Calculated properties

| formula | space group | method | remark | result |
|---|---|---|---|---|
| tetragonal Ba₂CaGaO | P4/mmm | vdW-DF3-opt1 | doubtful: the cell and its end members may not have kept one structure | enthalpy of mixing ΔH_mix from the Pm3̄m end members Ca₃GaO and Ba₃GaO 14.44 meV/atom |
| cubic Cd₅Y | F4̄3m | GGA-PBEsol | - | lowest zone-center optical phonon frequency (negative if imaginary) 27.38 cm-1 |